r²SCAN+rVV10 predicts that non-polar orthorhombic (Pbcn) Hf0.5Zr0.5O2 with W on 12.5% of the cation sites and compensating vacancies on 6.25% of the cation sites (stress-free, one quasi-random Zr14Hf12W4O64 cell) has an effective coordination number of O of 2.7 and a mean bond length of O of 2.063 Å.
r²SCAN+rVV10 predicts that polar orthorhombic Hf0.5Zr0.5O2 (space group 29) with cation-site Co at 3.12% and compensating O vacancies on 1.56% of the O sublattice (no applied stress, one SQS realization with cell contents Zr16Hf15CoO63) has an effective coordination number of O of 3.4 and a mean bond length of O of 2.134 Å.
r²SCAN+rVV10 gives gadolinium and niobium co-doped HfO2, monoclinic P21/c polymorph, 12.5% and 12.5% of cation sites respectively (no applied stress, one SQS realization with cell contents Hf24Gd4Nb4O64) an effective coordination number of O of 3.3 and a mean bond length of O of 2.128 Å.
r²SCAN+rVV10 predicts that rock salt Zn0.67Mg0.33O with Y on 8.33% of the cation sites and compensating vacancies on 4.17% of the cation sites (stress-free, one quasi-random Zn26Mg16Y4O48 cell) has an effective coordination number of O of 5.6 and a mean bond length of O of 2.129 Å.